Computed values

Compound & Symmetry & System & Functional & Remark & Ionisation energy [eV] \\
\hline
CuInSTe & Cc & (010) surface, 4.1 Å film & HSE03 & - & 5.55 \\
(100)-oriented K$_2$MgH$_3$F surface & Immm, No. 71 & 9.9 Å film & DFT-HSE06 & - & 4.78 \\
(010)-oriented Ba$_2$GeBi$_2$ surface & C2/m, No. 12 & 6.9 Å film & DFT-r2SCAN & - & 3.14 \\
(010)-oriented Cs$_2$Cd$_2$SnTe$_4$ surface & C2/m, No. 12 & 7.0 Å film & DFT-r2SCAN & - & 3.15 \\
(100)-oriented Ca$_3$N$_2$ surface & C2/m, No. 12 & 12.1 Å film & DFT-HSE06 & - & 2.91 \\
(100)-oriented AgCu$_2$PSe$_4$ surface & I-42m, No. 121 & 8.6 Å film & DFT-PBEsol & - & 5.19 \\
Cu$_2$CrSe$_4$ & - & 2D slab & r²SCAN+rVV10 & - & 5.10 \\
(100)-oriented KGdPdO$_3$ surface & C2/m, No. 12 & 6.3 Å film & DFT-r2SCAN & - & 3.35 \\
(001)-oriented Fe$_2$GeO$_5$ surface & Cmcm, No. 63 & 9.4 Å film & DFT-HSE06 & - & 7.86 \\
(100)-oriented AcZnPO surface & P4/nmm, No. 129 & 10.2 Å film & DFT-HSE06 & - & 4.11 \\
(11-20)-oriented ordered LiNbSe$_{1.5}$S$_{0.5}$ surface & P3m1, No. 156 & 5.2 Å film & DFT-HSE06 & - & 4.93 \\
(100)-oriented SrO$_3$ surface & Aea2, No. 41 & 17.6 Å film & DFT (LDA) & - & 4.30 \\
(100)-oriented CsK$_2$AsO$_4$ surface & I-42m, No. 121 & 9.6 Å film & DFT-r2SCAN & - & 5.52 \\
(11-20)-oriented ordered GeS$_{0.4}$Se$_{0.4}$Te$_{0.2}$ surface & R3m, No. 160 & 5.9 Å film & DFT (LDA) & - & 5.24 \\
TiTe4 & P4/mcc & (110) surface, 9.1 Å film & DFT-HSE06 & - & 4.91 \\
(001)-oriented LaCrF$_6$ surface & Fm-3m, No. 225 & 8.4 Å film & DFT-r2SCAN & - & 6.73 \\
WMo$_2$S$_6$ & Cm, No. 8 & 2D slab, 2 layers & r²SCAN+D3(BJ) & doubtful & 5.63 \\
(001)-oriented AmI$_2$ surface & P2$_1$/c, No. 14 & 11.4 Å film & DFT-PBEsol & - & 3.53 \\
(11-20)-oriented ordered MgSe$_{0.5}$Te$_{0.5}$ surface & R-3m, No. 166 & 12.1 Å film & DFT-PBEsol & - & 4.85 \\
In2Ga3AsSb4 & Imm2 & (100) surface, 6.6 Å film & HSE03 & - & 4.78 \\
(100)-oriented ordered Ga$_{0.2}$Al$_{0.8}$P$_{0.2}$Sb$_{0.8}$ surface & Imm2, No. 44 & 8.5 Å film & TASK & - & 5.26 \\
(10-11)-oriented hexagonal ZnTiO$_3$ surface & - & 12.5 Å film & DFT-r2SCAN & - & 6.95 \\
W$_2$SnS$_4$Se$_2$ & - & 2D slab & DFT-r2SCAN & doubtful & 5.76 \\
GeTe & - & sheet & DFT-r2SCAN & - & 4.50 \\